Simulation summary

- Ca4RhIr in No. 15, 193Ir Mössbauer spectrum: r²SCAN ΔEQ(Ir) -1.01 mm/s, Vzz(Ir) -6.17 ×10²¹ V/m², Ir quadrupolar asymmetry parameter ηQ 0.62
- MnFeIrAl in No. 216, 193Ir Mössbauer spectrum: r²SCAN ΔEQ(Ir) 0.66 mm/s, Vzz(Ir) 4.28 ×10²¹ V/m², Ir quadrupolar asymmetry parameter ηQ 0.00
- Ti3AuZn2 in No. 123, 197Au Mössbauer spectrum: r²SCAN ΔEQ(Au) -1.84 mm/s, Vzz(Au) -17.4 ×10²¹ V/m², Au quadrupolar asymmetry parameter ηQ 0.00
- Rh4IrAl5 in No. 123, 193Ir Mössbauer spectrum: r²SCAN ΔEQ(Ir) -0.17 mm/s, Vzz(Ir) -1.08 ×10²¹ V/m², Ir quadrupolar asymmetry parameter ηQ 0.00
- BaIrPdGa2 in No. 129, 193Ir Mössbauer spectrum: r²SCAN ΔEQ(Ir) -1.88 mm/s, Vzz(Ir) -12.2 ×10²¹ V/m², Ir quadrupolar asymmetry parameter ηQ 0.00
- Ba8IrF2 in No. 12, 193Ir Mössbauer spectrum: r2SCAN+rVV10 ΔEQ(Ir) 0.92 mm/s, Vzz(Ir) 5.99 ×10²¹ V/m², Ir quadrupolar asymmetry parameter ηQ 0.07
- PaIr3 in No. 221, 193Ir Mössbauer spectrum: r²SCAN ΔEQ(Ir) -1.35 mm/s, Vzz(Ir) -8.76 ×10²¹ V/m², Ir quadrupolar asymmetry parameter ηQ 0.00
- ScHfAu2Ga2 in No. 187, 197Au Mössbauer spectrum: r²SCAN ΔEQ(Au) 2.05 mm/s, Vzz(Au) 19.4 ×10²¹ V/m², Au quadrupolar asymmetry parameter ηQ 0.00
- BaAuSi in P213, 197Au Mössbauer spectrum: r²SCAN ΔEQ(Au) 4.45 mm/s, Vzz(Au) 42.0 ×10²¹ V/m², Au quadrupolar asymmetry parameter ηQ 0.00
- Sr2AuAl in No. 11, 197Au Mössbauer spectrum: r²SCAN ΔEQ(Au) -2.47 mm/s, Vzz(Au) -23.3 ×10²¹ V/m², Au quadrupolar asymmetry parameter ηQ 0.06
- Ba4Mg3Au in P4/mmm, 197Au Mössbauer spectrum: r²SCAN ΔEQ(Au) -0.78 mm/s, Vzz(Au) -7.32 ×10²¹ V/m², Au quadrupolar asymmetry parameter ηQ 0.00
- TaNbNi4Ir2 in Amm2, 193Ir Mössbauer spectrum: r²SCAN ΔEQ(Ir) 2.40 mm/s, Vzz(Ir) 15.5 ×10²¹ V/m², Ir quadrupolar asymmetry parameter ηQ 0.19
- MnAuAl in No. 123, 197Au Mössbauer spectrum: r²SCAN ΔEQ(Au) -0.41 mm/s, Vzz(Au) -3.84 ×10²¹ V/m², Au quadrupolar asymmetry parameter ηQ 0.00
- Pd2AgAu in No. 139, 197Au Mössbauer spectrum: r²SCAN ΔEQ(Au) -0.44 mm/s, Vzz(Au) -4.13 ×10²¹ V/m², Au quadrupolar asymmetry parameter ηQ 0.00
- BaIrCu2 in No. 166, 193Ir Mössbauer spectrum: r²SCAN ΔEQ(Ir) 2.86 mm/s, Vzz(Ir) 18.5 ×10²¹ V/m², Ir quadrupolar asymmetry parameter ηQ 0.00
- Hf3Ir2Si3 in No. 63, 193Ir Mössbauer spectrum: r²SCAN ΔEQ(Ir) -1.15 mm/s, Vzz(Ir) -6.56 ×10²¹ V/m², Ir quadrupolar asymmetry parameter ηQ 0.95
- Pd6Ag5Au in No. 65, 197Au Mössbauer spectrum: r²SCAN ΔEQ(Au) -0.47 mm/s, Vzz(Au) -4.41 ×10²¹ V/m², Au quadrupolar asymmetry parameter ηQ 0.13
- LaIrInGa4 in No. 123, 193Ir Mössbauer spectrum: r²SCAN ΔEQ(Ir) 0.26 mm/s, Vzz(Ir) 1.67 ×10²¹ V/m², Ir quadrupolar asymmetry parameter ηQ 0.00
- Ba2IrAuC in No. 123, 193Ir Mössbauer spectrum: r²SCAN ΔEQ(Ir) -14.44 mm/s, Vzz(Ir) -93.6 ×10²¹ V/m², Ir quadrupolar asymmetry parameter ηQ 0.00
- Pd5Au2 in No. 15, 197Au Mössbauer spectrum: r²SCAN ΔEQ(Au) -0.08 mm/s, Vzz(Au) -0.65 ×10²¹ V/m², Au quadrupolar asymmetry parameter ηQ 0.97
- CsKAu2Te2 in No. 164, 197Au Mössbauer spectrum: r2SCAN+rVV10 ΔEQ(Au) 4.24 mm/s, Vzz(Au) 40.0 ×10²¹ V/m², Au quadrupolar asymmetry parameter ηQ 0.00
- SrCa2Ir in No. 62, 193Ir Mössbauer spectrum: r²SCAN ΔEQ(Ir) 1.47 mm/s, Vzz(Ir) 9.50 ×10²¹ V/m², Ir quadrupolar asymmetry parameter ηQ 0.08
- CuPtIrS4 in No. 74, 193Ir Mössbauer spectrum: r²SCAN ΔEQ(Ir) -1.93 mm/s, Vzz(Ir) -12.4 ×10²¹ V/m², Ir quadrupolar asymmetry parameter ηQ 0.20
- Zr6IrPd in No. 139, 193Ir Mössbauer spectrum: r²SCAN ΔEQ(Ir) -2.28 mm/s, Vzz(Ir) -14.8 ×10²¹ V/m², Ir quadrupolar asymmetry parameter ηQ 0.00
- Ba2AuIn7 in No. 115, 197Au Mössbauer spectrum: r²SCAN ΔEQ(Au) -0.98 mm/s, Vzz(Au) -9.23 ×10²¹ V/m², Au quadrupolar asymmetry parameter ηQ 0.00
- Ba8PtAu2Zn in P2/m, 197Au Mössbauer spectrum: r²SCAN ΔEQ(Au) 0.25 mm/s, Vzz(Au) 2.28 ×10²¹ V/m², Au quadrupolar asymmetry parameter ηQ 0.57
- Pd3Au2Zn2 in No. 12, 197Au Mössbauer spectrum: r²SCAN ΔEQ(Au) 1.24 mm/s, Vzz(Au) 11.7 ×10²¹ V/m², Au quadrupolar asymmetry parameter ηQ 0.13
- La2IrPt4Ga3 in P-4m2, 193Ir Mössbauer spectrum: r²SCAN ΔEQ(Ir) -0.87 mm/s, Vzz(Ir) -5.63 ×10²¹ V/m², Ir quadrupolar asymmetry parameter ηQ 0.00
- Sr3IrSn3 in C2/m, 193Ir Mössbauer spectrum: r²SCAN ΔEQ(Ir) 2.44 mm/s, Vzz(Ir) 15.7 ×10²¹ V/m², Ir quadrupolar asymmetry parameter ηQ 0.23
- Nb6VAu in Cmmm, 197Au Mössbauer spectrum: r²SCAN ΔEQ(Au) -0.89 mm/s, Vzz(Au) -8.39 ×10²¹ V/m², Au quadrupolar asymmetry parameter ηQ 0.11
- Ag3AuZn4 in No. 139, 197Au Mössbauer spectrum: r²SCAN ΔEQ(Au) 0.45 mm/s, Vzz(Au) 4.24 ×10²¹ V/m², Au quadrupolar asymmetry parameter ηQ 0.00
- SrIrInGa in R3m, 193Ir Mössbauer spectrum: r²SCAN ΔEQ(Ir) 3.43 mm/s, Vzz(Ir) 22.2 ×10²¹ V/m², Ir quadrupolar asymmetry parameter ηQ 0.00